DFT results

Calculations on the reaction [C4H12NSi]* + Mo(cht)(CO)3 → [C4H12NSi]Mo(cht)(CO)2* + CO (Mo(cht)(CO)3 = tricarbonyl(cycloheptatriene)molybdenum) at a full inhibitor layer of bis(dimethylamino)dimethylsilane (bound by SiMe2(NMe2)2 + H* → SiC4H12N* + C2H7N; 2.1 per nm²), less one molecule per cell, on non-crystalline SiO2 with 4.1 surface OH groups per square nanometer (1.45 nm² supercell) with HSE06-D3(BJ)//r2SCAN+rVV10 (remark: not checked against measurements; a lower path may exist; from a constrained structure, not a true saddle; one patch of a glass that a learned potential made; the constraint may raise the top; the reference layer relaxed to a lower form; the slab has a lower form) yield a transition-state energy referenced to the reactants at infinite separation of 1.23 eV and an activation barrier from the adsorbed state of 2.09 eV.